Computed values

gaseous SiMe2(NHtBu)⁻, singlet, anion of: (tert-butylamido)dimethylsilicon | ωB97X-D3(BJ) | length of the shortest bond between central Si and ligand C: 1.940 Å | maximum centre-to-ligand Si–C distance: 1.956 Å | r(Si-N): 1.830 Å | angle between two Si–C bonds: 96 degrees | θ_min(C–Si–N): 96 degrees | maximum C-Si-N angle: 100 degrees
gaseous Si(allyl)H3⁺, doublet, cation of: (allyl)silane | ωB97X-D3(BJ) | length of the shortest bond between central Si and ligand C: 2.048 Å | maximum centre-to-ligand Si–C distance: 3.424 Å | distance from central Si to ligand H: 1.473 Å | smallest H–Si–H bond angle: 114 degrees | maximum H-Si-H angle: 115 degrees | smallest H-Si-allyl angle: 85 degrees